Calculated properties

* hexagonal ordered In$_{0.5}$Ga$_{0.5}$S$_{0.5}$Se$_{0.5}$ [#187], Cd-on-Ga substitution (Cd$_{\mathrm{Ga}}$), substituted fraction x = 1/8: PBE+D3(BJ) cell length a 3.856 Å, unit-cell parameter c 15.93 Å, average bond length at the dopant site (4 nearest neighbors) 2.594 Å, ΔV/V (per-atom volumes) 0.487 %
* trigonal ScCu$_2$InO$_4$ [#164], Sn-on-Sc substitution (Sn$_{\mathrm{Sc}}$), substituted fraction x = 1/4: DFT-LDA cell length a 3.250 Å, unit-cell parameter c 11.37 Å, average bond length at the dopant site (6 nearest neighbors) 2.153 Å, ΔV/V (per-atom volumes) 2.000 %
* orthorhombic TiPdSi$_2$ [#31]: DFT (PBE) cell length a 3.916 Å, b-axis lattice constant 5.865 Å, unit-cell parameter c 5.082 Å, ρ 5.987 g/cm^3, avg. NN distance r$_{NN}$ 2.549 Å, minimum distance between any two atoms 2.526 Å
* monoclinic LiCuAg$_6$O$_4$ [#5], Cl-on-O substitution (Cl$_{\mathrm{O}}$), substituted fraction x = 1/8: DFT (PBE) cell length a 8.398 Å, b-axis lattice constant 10.48 Å, unit-cell parameter c 5.822 Å, average bond length at the dopant site (5 nearest neighbors) 2.600 Å, ΔV/V (per-atom volumes) 6.803 %
* D022 vanadium trialuminide: DFT (PBE) cell length a 3.773 Å, unit-cell parameter c 8.320 Å [measured: a = 3.78, c = 8.322 Å (tetragonal)]
* VF2 [P42/mnm], H substituting for F, under +0.5% of biaxial strain in the (001) plane, 1 in 16: DFT (PBEsol) cell length a 4.756 Å, unit-cell parameter c 3.190 Å, average bond length at the dopant site (3 nearest neighbors) 1.933 Å, ΔV/V (per-atom volumes) -1.243 %
* rhombohedral aluminum fluoride, Si-on-Al substitution (Si$_{\mathrm{Al}}$), substituted fraction x = 1/8: r2SCAN meta-GGA cell length a 4.895 Å, average bond length at the dopant site (6 nearest neighbors) 1.881 Å, ΔV/V (per-atom volumes) 1.569 %
* orthorhombic lead scandium tantalate (Pb$_2$ScTaO$_6$) [#38], Al-on-Pb substitution (Al$_{\mathrm{Pb}}$), substituted fraction x = 1/6: DFT (PBE) cell length a 8.159 Å, b-axis lattice constant 5.841 Å, unit-cell parameter c 5.956 Å, average bond length at the dopant site (3 nearest neighbors) 1.842 Å, ΔV/V (per-atom volumes) -0.329 %
* monoclinic ordered Ga$_{0.5}$Al$_{1.5}$BAs$_3$ [#8]: DFT (PBE) cell length a 12.80 Å, b-axis lattice constant 3.821 Å, unit-cell parameter c 10.97 Å
* orthorhombic Ir$_2$Co [#71]: DFT (PBEsol) cell length a 2.666 Å, b-axis lattice constant 3.674 Å, unit-cell parameter c 7.855 Å, ρ 19.14 g/cm^3, avg. NN distance r$_{NN}$ 2.588 Å, minimum distance between any two atoms 2.578 Å
* orthorhombic LiCuO [#67]: DFT (PBE) cell length a 5.682 Å, b-axis lattice constant 6.097 Å, unit-cell parameter c 4.413 Å
* trigonal CrFeS$_2$ [#164]: DFT (PBE) cell length a 3.478 Å, unit-cell parameter c 5.643 Å, ρ 4.831 g/cm^3, avg. NN distance r$_{NN}$ 2.441 Å, avg. distance from Cr to its 6 NNs 2.428 Å
* w-boron nitride [#186], S-on-N substitution (S$_{\mathrm{N}}$), substituted fraction x = 1/18: r2SCAN meta-GGA cell length a 2.580 Å, unit-cell parameter c 4.280 Å, average bond length at the dopant site (4 nearest neighbors) 1.796 Å, ΔV/V (per-atom volumes) 4.354 %
* ordered AlTe$_{0.5}$Se$_{0.5}$, P-on-Se substitution (P$_{\mathrm{Se}}$) in a sheet, substituted fraction x = 1/9: DFT (PBEsol) cell length a 3.903 Å, z$_{max}$ − z$_{min}$ of the atomic positions 5.062 Å, average bond length at the dopant site (3 nearest neighbors) 2.365 Å, relative change in area per atom 0.370 %
* Sc2InAlO6 [R3], Ge substituting for Al, 1 in 4: DFT-LDA cell length a 5.197 Å, unit-cell parameter c 13.81 Å, average bond length at the dopant site (6 nearest neighbors) 1.924 Å, ΔV/V (per-atom volumes) 1.080 %
* tetragonal Ti$_3$W$_2$Al$_{11}$ [#99], Sn-on-Al substitution (Sn$_{\mathrm{Al}}$) (site 1 of 7), 4.55% Sn-doped: DFT (PBEsol) cell length a 3.867 Å, unit-cell parameter c 16.49 Å, average bond length at the dopant site (12 nearest neighbors) 2.836 Å, ΔV/V (per-atom volumes) 1.428 %
* rhombohedral PdNi [#166]: DFT (PBEsol) cell length a 2.651 Å, unit-cell parameter c 12.51 Å
* tetragonal CoPtNi [#107]: DFT (PBEsol) cell length a 2.623 Å, unit-cell parameter c 10.57 Å, ρ 14.29 g/cm^3, avg. NN distance r$_{NN}$ 2.494 Å, minimum distance between any two atoms 2.440 Å
* trigonal SnSi$_2$Ge$_3$ [#156], Bi-on-Sn substitution (Bi$_{\mathrm{Sn}}$), substituted fraction x = 1/4: DFT (PBEsol) cell length a 4.069 Å, unit-cell parameter c 10.03 Å, average bond length at the dopant site (4 nearest neighbors) 2.705 Å, ΔV/V (per-atom volumes) 1.293 %
* monoclinic ordered Al$_{0.5}$In$_{0.5}$N [#8], C-on-N substitution (C$_{\mathrm{N}}$) (site 4 of 4), substituted fraction x = 1/16: DFT (PBE) cell length a 12.33 Å, b-axis lattice constant 3.315 Å, unit-cell parameter c 5.855 Å, average bond length at the dopant site (4 nearest neighbors) 2.095 Å, ΔV/V (per-atom volumes) 0.778 %
* Sn2S3Se [P3m1]: PBE+D3(BJ) cell length a 3.708 Å, unit-cell parameter c 11.70 Å
* monoclinic In$_3$GaAl$_2$N$_6$ [#8]: DFT (PBEsol) cell length a 12.24 Å, b-axis lattice constant 3.317 Å, unit-cell parameter c 7.943 Å
* orthorhombic Mo$_4$IrPt$_3$ [#25], Ta-on-Mo substitution (Ta$_{\mathrm{Mo}}$) (site 4 of 4), 25% Ta-doped: DFT-LDA cell length a 2.737 Å, b-axis lattice constant 4.452 Å, unit-cell parameter c 9.761 Å, average bond length at the dopant site (12 nearest neighbors) 2.769 Å, ΔV/V (per-atom volumes) 1.757 %
* NiZn, slab cut parallel to the (110) plane, with a thickness of about 8 Å: DFT (PBE) cell length a 3.279 Å, b-axis lattice constant 3.833 Å, avg. NN distance r$_{NN}$ 2.489 Å, z$_{max}$ − z$_{min}$ of the atomic positions 5.960 Å
* Ga3AlSb4 [Pmm2], Te substituting for Sb (next to 2 Al and 2 Ga), 1 in 16: r2SCAN meta-GGA cell length a 4.351 Å, b-axis lattice constant 8.748 Å, unit-cell parameter c 6.175 Å, average bond length at the dopant site (4 nearest neighbors) 2.765 Å, ΔV/V (per-atom volumes) 1.255 %
* orthorhombic RuNiSi$_2$ [#31], Al-on-Si substitution (Al$_{\mathrm{Si}}$) (site 2 of 2), 6.25% Al-doped: r2SCAN meta-GGA cell length a 3.029 Å, b-axis lattice constant 5.457 Å, unit-cell parameter c 6.201 Å, average bond length at the dopant site (8 nearest neighbors) 2.503 Å, ΔV/V (per-atom volumes) 0.460 %
* FeSi [P63/mmc]: DFT (PBE) cell length a 2.753 Å, unit-cell parameter c 7.035 Å, ρ 6.036 g/cm^3, avg. NN distance r$_{NN}$ 2.371 Å, minimum distance between any two atoms 2.371 Å [measured: FeSi (cubic, P213): density = 6.1 g/cm³ (298 K)]
* rhombohedral BiSbSeTe$_2$ [#160], Zn-on-Sb substitution (Zn$_{\mathrm{Sb}}$), substituted fraction x = 1/7: rev-vdW-DF2 cell length a 4.252 Å, unit-cell parameter c 30.38 Å, average bond length at the dopant site (6 nearest neighbors) 3.094 Å, ΔV/V (per-atom volumes) -0.912 %
* monoclinic InGa$_2$Al$_3$As$_6$ [#6], Si-on-Ga substitution (Si$_{\mathrm{Ga}}$) (site 1 of 2), substituted fraction x = 1/4: DFT (PBEsol) cell length a 7.061 Å, b-axis lattice constant 4.075 Å, unit-cell parameter c 9.918 Å, average bond length at the dopant site (4 nearest neighbors) 2.436 Å, ΔV/V (per-atom volumes) 0.037 %
* trigonal Al$_2$BAs$_3$ [#156]: DFT (PBEsol) cell length a 3.804 Å, unit-cell parameter c 9.496 Å
* IrCoCu2Al4 [Cmm2]: DFT (PBEsol) cell length a 5.020 Å, b-axis lattice constant 7.953 Å, unit-cell parameter c 5.098 Å
* MoSeTe [P-6m2], Cr substituting for Mo (next to 6 Se), 1 in 8: rev-vdW-DF2 (remark: doubtful) cell length a 3.408 Å, unit-cell parameter c 13.49 Å, average bond length at the dopant site (6 nearest neighbors) 2.492 Å, ΔV/V (per-atom volumes) -0.831 %